First-principles data

With r²SCAN on HSE06 geometries, we obtain for the vacancy–vacancy complex (V_O–V_O) in polar orthorhombic HfO2 (Pca21) (charge -1, spin 1/2, on the O site with 4 Hf at a mean 2.18 Å and the O site with 4 Hf at a mean 2.18 Å, about C1 symmetry, nucleus: Hf with 6 O at 2.06 to 2.22 Å, 3.4 Å from the atom with the most spin) (remark: this charge is never the stable one; the electron may be partly the host's own) a spin density integrated over the atom's Voronoi cell of 0.046 electrons. Calculations on the B–Fe complex (B_Si–Fe_i) in Si-I (charge +1, spin 2, about Cs symmetry, nucleus: Fe with 1 B at 2.17 Å and 9 Si at 2.44 to 2.87 Å, part of the defect and with the most spin) with r²SCAN on HSE06 geometries yield a spin density integrated over the atom's Voronoi cell of 2.688 electrons. Calculations on interstitial C in beta-Si3N4 (P63/m) (charge +1, spin 1/2, about C1 symmetry, nucleus: Si with 4 N at 1.71 to 1.91 Å, 2.76 Å from the atom with the most spin) with PBEsol on HSE06 geometries yield a spin density integrated over the atom's Voronoi cell of 0.024 electrons. Calculations on a Cr dopant on a Si site (Cr_Si) in α-quartz SiO2 (charge +1, spin 1/2, about C2 symmetry, nucleus: Si with 4 O at 1.59 to 1.69 Å, 3.15 Å from the atom with the most spin, mean of 2 alike) with HSE06 yield a spin density integrated over the atom's Voronoi cell of 0.004 electrons, an atomic s spin population ρ_s (PAW sphere) of 0.001 electrons, a p contribution to the site's PAW-sphere spin magnetisation of 0.002 electrons and a d-projected spin magnetization within the atom's PAW sphere of 0.001 electrons. With r²SCAN on HSE06 geometries, we obtain for the B–H complex (B_Si–H_i) in 4H-SiC (4H polytype, charge -1, spin 1/2, on the hexagonal site of Si, about C3v symmetry, nucleus: C with 1 H at 1.09 Å and 3 Si at 1.85 Å, 2.8 Å from the atom with the most spin) a spin density integrated over the atom's Voronoi cell of 0.028 electrons. With r²SCAN on HSE06 geometries, we obtain for a Co dopant on a Ga site (Co_Ga) in ZnGaInO4 (P2/m) (Ga and Zn ordered in rows, charge +1, spin 3/2, about Cs symmetry, nucleus: Ga with 5 O at 1.86 to 2.14 Å, 3.32 Å from the atom with the most spin, mean of 2 alike) (remark: the ground state is unsure) a spin density integrated over the atom's Voronoi cell of 0.005 electrons.